First-principles data

interstitial H near the interface of amorphous HfO2 on amorphous In2O3, 3.4 Å into the amorphous HfO2 from interface 1, bonded to 1 O at charge +1, bonded to 2 Hf at charge -1 / HSE06 (remark: one site in one model; one charge is only metastable; not converged with the cell's size; its depth differs with its charge; this method missed its lab check) / Fermi level above the amorphous In₂O₃ VBM at which charge states +1 and -1 have equal formation energy: 3.26 eV / (+1/-1) charge transition level below the CBM of amorphous In₂O₃: -1.23 eV / Fermi level above the amorphous HfO₂ VBM at which charge states +1 and -1 have equal formation energy: 3.54 eV / (+1/-1) charge transition level below the CBM of amorphous HfO₂: 2.02 eV